Simulation summary

[HISS+SOC] AuCuZnAl intermetallic (P4mm, no. 99): theoretical band-gap energy = 0.00 eV
[LDA] BaO (P63mc): theoretical band-gap energy = 2.04 eV [observed: BaO (phase not stated): band gap 3.98 eV (2 K, direct, at X)]
[PBEsol] KMg4Sb3 (R-3m): theoretical band-gap energy = 0.58 eV
[vdW-DF-cx] SrPdZnGa2 intermetallic (I-4m2, no. 119): theoretical band-gap energy = 0.00 eV
[HSE06] Zr3Pd4As4 (I-42m): theoretical band-gap energy = 0.77 eV
[HISS] BeZn2CdS4 (P-42m), on the lattice of BeZn2CdSe4: theoretical band-gap energy = 3.19 eV
[rSCAN] RbNa2H3 (Immm), -0.75% uniaxial strain along [001]: theoretical band-gap energy = 3.48 eV
[vdW-DF3-opt1] Cs3RbTe2 (P-4m2), +0.75% biaxial strain in the (001) plane: theoretical band-gap energy = 1.65 eV
[LDA] lead tin sulfide Pb3SnS4 (R-3m, no. 166), at a pressure of 4 GPa: theoretical band-gap energy = 0.00 eV
[HISS] tin titanium platinum selenide SnTiPtSe6 (R3, no. 146): theoretical band-gap energy = 1.08 eV
[TM] Nb3W3Mo3Mn2Fe (Imm2, no. 44): theoretical band-gap energy = 0.00 eV
[r2SCAN] MgCd5S4TeSe (Cm, no. 8): theoretical band-gap energy = 1.14 eV
[HSE06] AgNi2VS4 (P-42m), +2.4% uniaxial strain along [110], other dimensions held (remark: doubtful): theoretical band-gap energy = 1.32 eV
[revTPSS] gallium aluminum nitride GaAlN2 (P4/nmm, no. 129): theoretical band-gap energy = 2.10 eV
[TASK] BaSrAuO2I (C2/m, no. 12): theoretical band-gap energy = 3.45 eV
[HSE06] C40 tungsten silicide, (10-10) in-plane biaxial strain of -1%: theoretical band-gap energy = 0.34 eV [observed: WSi2 (hexagonal, P6222): band gap 0.4 eV (film, thermal gap from intrinsic region above 800 K, metastable phase, sheet resistivity vs temperature)]